1. amorphous Ge48S37Se15: r2SCAN+rVV10 (remark: a learned potential made the glass) Born effective charge averaged over Ge atoms 2.13 e, Born effective charge averaged over S atoms -2.02 e, Born effective charge averaged over Se atoms -1.75 e
2. amorphous Ge29As21Te42Se8: r2SCAN+rVV10 (remark: a learned potential made the glass) Born effective charge averaged over As atoms 0.17 e, Born effective charge averaged over Ge atoms 2.04 e, Born effective charge averaged over Se atoms -1.90 e, Born effective charge averaged over Te atoms -1.16 e
3. amorphous As37S39Se24: r2SCAN+rVV10 (remark: a learned potential made the glass) Born effective charge averaged over As atoms 1.88 e, Born effective charge averaged over S atoms -1.17 e, Born effective charge averaged over Se atoms -1.03 e
4. amorphous Si32.5La6.7O32.2N28.6: r2SCAN+rVV10 (remark: a learned potential made the glass) Born effective charge averaged over La atoms 4.01 e, Born effective charge averaged over N atoms -2.33 e, Born effective charge averaged over O atoms -2.01 e, Born effective charge averaged over Si atoms 3.23 e
5. amorphous Ge24Se60S16: r2SCAN+rVV10 (remark: a learned potential made the glass) Born effective charge averaged over Ge atoms 2.38 e, Born effective charge averaged over S atoms -1.25 e, Born effective charge averaged over Se atoms -0.62 e
6. amorphous 68.1ZnO-22WO3-9.9Ga2O3 (mol%): r2SCAN+rVV10 (remark: a learned potential made the glass) Born effective charge averaged over Ga atoms 2.96 e, Born effective charge averaged over O atoms -1.94 e, Born effective charge averaged over W atoms 4.99 e, Born effective charge averaged over Zn atoms 2.23 e
7. amorphous 66.3SiO2-28.4GeO2-5.3Na2O (mol%): r2SCAN+rVV10 (remark: a learned potential made the glass) Born effective charge averaged over Ge atoms 3.23 e, Born effective charge averaged over Na atoms 1.09 e, Born effective charge averaged over O atoms -1.62 e, Born effective charge averaged over Si atoms 3.21 e
8. amorphous Ti85W8Zr7 oxide: r2SCAN+rVV10 (remark: a learned potential made the glass) Born effective charge averaged over O atoms -2.62 e, Born effective charge averaged over Ti atoms 5.32 e, Born effective charge averaged over W atoms 6.56 e, Born effective charge averaged over Zr atoms 5.76 e